Computed values

r²SCAN predicts that a suspended 0.46 nm diameter [10$\bar{1}$0]-oriented nanowire of Al$_3$Ir (space group P6$_3$/mmc) (8 atoms per repeat, as Al6Ir2) (remark: this method missed its lab check on elements' work functions; partly reconstructed from the ideal cut; magnetic here, unlike the bulk, perhaps spuriously) has a work function of 3.70 eV.
rev-vdW-DF2//r2SCAN+rVV10 predicts that a rearranged form of bare C54-TiSi2(001), after adsorbing 11.5 Br per nm² (1.57 nm² cell) (remark: a rebuilt layer, which a real surface needn't reach) has a work function Φ of 5.30 eV and a work function change relative to the unmodified surface of 0.72 eV.
RPBE on rescaled r2SCAN geometries predicts that a free-standing 1.06 nm thick (100) film of TiN (space group Fm-3m) (5 atomic layers, with 5.6 Cl atoms/nm² adsorbed in an ordered layer on the top face) (remark: this method missed its lab check on elements' work functions) has a work function Φ averaged over both faces of 4.17 eV.
PBEsol gives a free-standing 2.94 nm thick (100) film of Co (space group Fm-3m) (17 atomic layers) (remark: this method missed its lab check on elements' work functions) a work function of 4.78 eV.
RPBE on rescaled r2SCAN geometries predicts that a free-standing 0.74 nm diameter [10-10] nanowire of Pd2Al3 (space group P-3m1) (20 atoms per repeat, as Al12Pd8) (remark: this method missed its lab check on elements' work functions; partly reconstructed from the ideal cut; a lower structure may have been missed) has a work function of 4.22 eV.
PBEsol on rescaled r2SCAN geometries predicts that a freestanding 0.8-nm-thick (100)-oriented thin film of CuAl$_2$ (space group I4/mcm) (8 atomic layers, both faces Al-terminated and cut 1.09 Å above the next Al layer, with 3.5 O atoms/nm² adsorbed in an ordered layer on the top face) (remark: this method missed its lab check on elements' work functions; partly reconstructed from the ideal cut) has a work function Φ averaged over both faces of 4.26 eV.
rev-vdW-DF2 gives an Al/Cu-terminated η2-CuAl(001) slab (axes b < c < a) with adsorbed atomic H (1.23 nm² cell) a φ (coverage 8.1 nm⁻²) of 5.19 eV and a Δq$_{Bader}$ per adsorbate (mean, negative for electron gain) at 8.1 nm⁻² of -0.60 e.
r²SCAN gives a freestanding 0.65-nm-thick (11$\bar{2}$0)-oriented thin film of MoP (space group P$\bar{6}$m2) (4 atomic layers, with 5.6 F atoms/nm² adsorbed in an ordered layer on the top face) (remark: this method missed its lab check on elements' work functions) a work function Φ averaged over both faces of 5.43 eV.
PBEsol on rescaled r2SCAN geometries predicts that a freestanding 1.99-nm-thick (001)-oriented thin film of Al$_3$Hf (space group I4/mmm) (D022 structure, 9 atomic layers, both faces Al-terminated) (remark: this method missed its lab check on elements' work functions) has a work function of 4.31 eV.
PBEsol on rescaled r2SCAN geometries predicts that a free-standing 3.07 nm thick (111) film of Al3Sc (space group Pm-3m) (13 atomic layers, with 3.5 F atoms/nm² adsorbed in an ordered layer on the top face) (remark: this method missed its lab check on elements' work functions) has a work function Φ averaged over both faces of 4.36 eV.
r2SCAN+rVV10 gives single niobium atom on free-standing graphene with a divacancy whose 4 rim atoms alternate N, O, N, ... (where it lands, in a periodic sheet of 70 atoms) a φ on the metal-atom side of 3.73 eV.
rev-vdW-DF2 gives an adlayer of MeCp on Al-terminated D023-ZrAl3(110) (2.45 nm² cell) a φ (coverage 0.4 nm⁻²) of 4.04 eV, a Δq$_{Bader}$ per adsorbate (mean, negative for electron gain) at 0.4 nm⁻² of -0.80 e, a φ (coverage 0.8 nm⁻²) of 3.96 eV, a Δq$_{Bader}$ per adsorbate (mean, negative for electron gain) at 0.8 nm⁻² of -0.81 e, a φ (coverage 1.2 nm⁻²) of 3.83 eV and a Δq$_{Bader}$ per adsorbate (mean, negative for electron gain) at 1.2 nm⁻² of -0.80 e.